TiIr2In [I4/mmm] by DFT-PBEsol -> density of states within about 0.4 eV of the Fermi energy 0.319 states/eV per atom
PdCu3(10-10) slab [P63/mmc], 9.0 Å film by MACE-MPA-0 (machine-learned potential) -> surface energy 1.4 J m-2
InGaS2 [I4/mcm], Hg substituting for Ga, 1 in 8 by DFT (r2SCAN) -> density of states within about 0.4 eV of the Fermi energy 0.191 states/eV per atom
BaGaP2O8 [P-3] by DFT (r2SCAN) -> density of states within about 0.4 eV of the Fermi energy 0.649 states/eV per atom
Li2CdGe(110) slab [Fm-3m], 4.5 Å film by DFT (r2SCAN) -> surface energy 0.5 J m-2
TaW3S2Se6 [P3m1], N_{S} (site 2 of 2), 1 in 6 by rev-vdW-DF2 -> energy of substitution 1.8 eV
ZrSn4S2Se8 [P3m1], P substituting for Se (site 5 of 8), 1 in 24 by rVV10 (remark: doubtful) -> energy of substitution 1.7 eV
Pt3In [C2/m], neutral N interstitial, 32-atom cell, Pt-rich by AM05 (remark: doubtful: it includes the strain energy of another functional's geometry) -> E_f 2.4 eV
LaRhAl11 [P-1], V_{Al} (q = 0) (next to 8 Al and 2 Rh), 26-atom cell, from the pure elements by DFT (r2SCAN) -> E_f 0.5 eV
Ti3NiAgAl [I4/mmm] by MACE-MPA-0 (machine-learned potential) -> bulk modulus K 128 GPa
HfTa3C2 [P63/mmc], O_{i} (q = 0), 48-atom cell by DFT (r2SCAN) -> greatest distance moved by any host atom 0.041 angstrom
Nb3Si2 [P4/mbm], Zr substituting for Nb (6-fold site), 1 in 18 by HSEsol -> density of states within about 0.4 eV of the Fermi energy 0.427 states/eV per atom